First-principles data

- GaAl<sub>5</sub>N<sub>5</sub>Sb [R3]: DFT (PBEsol) compression modulus 141 GPa